Simulation summary

[r2SCAN] monoclinic HfO2 (P21/c), W on Hf's site next to interstitial H: (3+/2+) CTL above the VBM = 2.04 eV, (2+/+) CTL above the VBM = 2.48 eV, (+/0) CTL above the VBM = 2.65 eV, acceptor ionization energy (0/-) = 3.97 eV
[r²SCAN+rVV10 with HSE06 band edges] SiAs4Se8 (F-43m), Si on As's site: (+/0) CTL above the VBM = 0.55 eV, donor ionization energy (+/0) = 0.48 eV, acceptor ionization energy (0/-) = 0.78 eV, (0/-) CTL below the CBM = 0.25 eV